Q: What does r2SCAN give for NaNbO3 (P-1)?
A: The shear modulus G is 20 GPa and the Young's modulus is 49 GPa.

Task: estimate the r2SCAN result for a (100)-oriented surface of calcium zirconium oxide Ca6ZrO8 (Fm-3m).
Answer: specific surface energy 0.83 J m-2

Q: What does r²SCAN+U give for schafarzikite-type NiSb2O4?
A: The density is 5.75 g/cm³ and the E_compound − E_competing phases is -28 meV atom⁻¹.

Task: estimate the HSE06, as a correction to r²SCAN+rVV10 result for La2SiF2 (0001) (P-3m1) (atoms: as cut).
Answer: ionisation energy calculated with HSE06 3.02 eV and HSE06 electron affinity 2.53 eV